Simulation summary

1. carbon substituted for silicon at the (131) twin boundary in C54-structured TiSi2, substituting on the most compressed Si site, one solute atom per 0.73 nm², with a the shortest axis and c the longest: r²SCAN (remark: not checked against measurements; the solute relaxes over 1 Å off that site) energy change on moving the solute from a substitutional site in bulk TiSi2 to the segregation site -1.32 eV